Computed values

interstitial nitrogen just below the ruthenium (0001) surface, the most weakly bound atom of an adsorbed layer of 5.2 N atoms/nm² (3 per cell), with the others left on the surface, most stable site 2.15 to 4.3 Å deep | BEEF-vdW on rescaled rev-vdW-DF2 geometries (remark: the same calculation in rev-vdW-DF2 missed its lab check on pure metals) | E − E(N on surface): 2.22 eV